Computed values

With r2SCAN meta-GGA, we obtain for a substitutional P impurity at the O site in rutile-type SiO₂ (1 in 16) a cell spin magnetic moment of 0.999 Bohr magnetons and a maximum site-projected spin moment of 0.440 Bohr magnetons.

With r2SCAN meta-GGA, we obtain for a neutral N monovacancy (site 6 of 8) in monoclinic In₃Al₅N₈ (Pm, monoclinic) (32-atom cell) (remark: doubtful: the moment doesn't fit the electron count, so bands are partly filled on this k-mesh) a cell spin magnetic moment of 0.501 Bohr magnetons and a maximum site-projected spin moment of 0.018 Bohr magnetons.

Calculations on a neutral Na monovacancy (6-fold site) in Na₂SO₄-III (28-atom cell) with DFT (PBEsol) yield a cell spin magnetic moment of 1 Bohr magnetons and a maximum site-projected spin moment of 0.112 Bohr magnetons.

Calculations on a neutral Na monovacancy (next to 6 Cl) in hexagonal Na₃Cl₂Br (P6̄m2, hexagonal) (24-atom cell) with DFT (PBE) (remark: doubtful: the moment doesn't fit the electron count, so bands are partly filled on this k-mesh) yield a cell spin magnetic moment of 0.777 Bohr magnetons and a maximum site-projected spin moment of 0.132 Bohr magnetons.